Simulation summary

SbAl2PAs2 (space group I-4m2, #119), at p = 2 GPa
functional: r2SCAN
V/N: 24 Å³/atom

SiGe (space group Pm, #6), +1.6% uniaxial deformation along [010], cell otherwise fixed
functional: r2SCAN
calculated band-gap energy: 0.4 eV
observed: Si0.5Ge0.5 (alloy, amorphous): optical gap = 1.45 eV (film, hydrogenated a-Si,Ge:H, about 50 at.% Ge, glow discharge, Tauc plot)